bixbyite In₂O₃, Fᵢ-Hᵢ complex, defect charge of 0 by DFT (r2SCAN) (remark: such values missed their lab check, which had only other elements) => initial-state In 3d BE shift vs. pristine bulk (one atom, 5.9 Å from defect center) -0.18 eV